HSE06 predicts that C on O's site with added H near the interface of amorphous HfO2 on amorphous In3GaZn2O8 (2.5 Å into the amorphous In3GaZn2O8 from interface 1) (remark: one site in one model; includes a wider rearrangement of the stack; its depth differs with its charge; the passivant doesn't stay bonded at the defect; not checked against measurements) has a passivation reaction energy referenced to H2 molecules, with the Fermi level at mid-gap of amorphous In3GaZn2O8 (negative = exothermic) of -0.53 eV.
HISS predicts that an O vacancy with added 2 H near the interface of amorphous ZrO2 on amorphous Al2O3 (0.1 Å into the amorphous Al2O3 from interface 1) (remark: one site in one model; includes a wider rearrangement of the stack; a lower structure may be missing; the passivant doesn't stay bonded at the defect; not checked against measurements) has a passivation reaction energy referenced to H2 molecules, with the Fermi level at mid-gap of amorphous ZrO2 (negative = exothermic) of -1.67 eV.
HSE06 predicts that an O vacancy with added H near the interface of monoclinic HfO2(001) on amorphous SiO2 (0.8 Å into the monoclinic HfO2 from interface 2) (remark: one site in one model; the defect moves or rebonds away from this site; the passivant doesn't stay bonded at the defect; includes a wider rearrangement of the stack; its depth differs with its charge; not checked against measurements) has a passivation reaction energy (negative if exothermic) exchanging atoms with H2 molecules (Fermi level at mid-gap of monoclinic HfO2) of -0.11 eV.
HISS predicts that an O vacancy with added 2 H near the interface of orthorhombic Hf0.5Zr0.5O2(100) on amorphous SiO2 (3.0 Å into the orthorhombic Hf0.5Zr0.5O2 from interface 1) (remark: one site in one model; a nearby site is lower; a lower state of another sort isn't counted; the passivant doesn't stay bonded at the defect; its depth differs with its charge; not checked against measurements) has a ΔE_pass vs. H2 molecules (exothermic < 0), EF at midgap of o-Hf0.5Zr0.5O2 of -0.28 eV.
HSE06+D3(BJ) gives an O dangling bond (backed by one Al) with added H near the interface of amorphous Al2O3 on monolayer MoS2 (0.3 Å into the amorphous Al2O3 from interface 2) (remark: one site in one model; includes a wider rearrangement of the stack; a lower structure may be missing; not checked against measurements) a passivation ΔE referenced to molecular H2, midgap Fermi level of single-layer MoS2, negative if exothermic of -1.98 eV.
HISS predicts that nitrogen substituting for silicon with added hydrogen close to the interface between HfO2 and Si(001) (2.1 Å into the Si from interface 1, the upper (001) face of Si against HfO2) (remark: one site in one model; includes a wider rearrangement of the stack; not checked against measurements) has a reaction energy ΔE for passivation with a reservoir of H2 molecules (Fermi level in the middle of the silicon band gap, negative when exothermic) of -0.96 eV.
HSE06 gives an O-vacancy center plus extra H in the near-interface region of the SiO2/Si(001) structure (5.3 Å into the amorphous SiO2 from interface 1) (remark: one site in one model; not checked against measurements) a reaction energy ΔE for passivation with a reservoir of H2 molecules (Fermi level in the middle of the silicon band gap, negative when exothermic) of 1.00 eV.
HISS predicts that P on Si's site with added H near the interface of SiO2 on the polar faces of 4H-SiC (3.2 Å into the 4H-SiC from interface 1, the Si face, (0001), of 4H-SiC against SiO2) (remark: one site in one model; not checked against measurements) has a ΔEr for passivation at EF = (Ec + Ev)/2 of 4H-SiC (atoms exchanged with H2 molecules, negative = exothermic) of 2.17 eV.